BaMnTeO6 in P312; r2SCAN+U shifted to the HSE06 gap; refractive index at 589 nm (across c) 2.07; refractive index at 589 nm (along c) 1.94
Fr2AmO2F4 in C2/m; r2SCAN shifted to the HSE06 gap; refractive index at 589 nm (at 39° from c) 1.59; refractive index at 589 nm (along b) 1.62; refractive index at 589 nm (at 39° from a) 1.82
C13H10O3 in P-1; r2SCAN+rVV10 shifted to the HSE06 gap; refractive index at 589 nm (at 27° from b) 1.53; refractive index at 589 nm (at 26° from a) 1.99; refractive index at 589 nm (at 43° from c) 2.25
BaAgSF in P4/nmm; r2SCAN shifted to the HSE06 gap; refractive index at 589 nm (across c) 2.33; refractive index at 589 nm (along c) 2.27
VIBr in P21/m; r2SCAN+U+rVV10 shifted to the HSE06 gap; refractive index at 589 nm (nearly perpendicular to the ab plane) 2.06; refractive index at 589 nm (at 4° from a) 2.14; refractive index at 589 nm (along b) 2.14
CuVS3 in Pnma; r2SCAN shifted to the HSE06 gap; refractive index at 589 nm (along a) 3.35; refractive index at 589 nm (along b) 3.26; refractive index at 589 nm (along c) 4.37
Rb2TlSbO4 in I-4; r2SCAN shifted to the HSE06 gap; refractive index at 589 nm (across c) 1.94; refractive index at 589 nm (along c) 1.88
CsAgBi2O4 in C2/m; r2SCAN+rVV10 shifted to the HSE06 gap; refractive index at 589 nm (at 36° from c) 2.11; refractive index at 589 nm (at 47° from a) 2.20; refractive index at 589 nm (along b) 2.33
Sr3ScIrO6 in R-3c; r2SCAN shifted to the HSE06 gap; refractive index at 589 nm (across c) 2.07; refractive index at 589 nm (along c) 2.27
LiCu2BP2O8(OH)2 in P212121; r2SCAN shifted to the HSE06 gap; refractive index at 589 nm (along a) 1.66; refractive index at 589 nm (along b) 1.68; refractive index at 589 nm (along c) 1.65
Sm3NiGaS7 in P63; r2SCAN shifted to the HSE06 gap; refractive index at 589 nm (across c) 2.60; refractive index at 589 nm (along c) 2.66
C6H10Cu2N20 in P21/c; r2SCAN+rVV10 shifted to the HSE06 gap; refractive index at 589 nm (along b) 1.76; refractive index at 589 nm (at 38° from a) 1.81; refractive index at 589 nm (at 45° from c) 2.27
thomsenolite (NaCaAlF6·H2O); r2SCAN shifted to the HSE06 gap; refractive index at 589 nm (at 46° from a) 1.42; refractive index at 589 nm (along b) 1.43; refractive index at 589 nm (at 40° from c) 1.43 [experiment: refractive index 1.414 (thomsenolite, single crystal, at 589 nm, monoclinic)]
Cs8P2S in Immm; r2SCAN+rVV10 shifted to the HSE06 gap; refractive index at 589 nm (along a) 2.75; refractive index at 589 nm (along b) 2.56; refractive index at 589 nm (along c) 3.82
MgGa2Te4 in I-42m; r2SCAN+rVV10 shifted to the HSE06 gap; refractive index at 589 nm (across c) 3.21; refractive index at 589 nm (along c) 3.23
RbAmGeS4 in P21; r2SCAN+rVV10 shifted to the HSE06 gap; refractive index at 589 nm (perpendicular to the ab plane) 2.25; refractive index at 589 nm (along b) 2.48; refractive index at 589 nm (along a) 2.61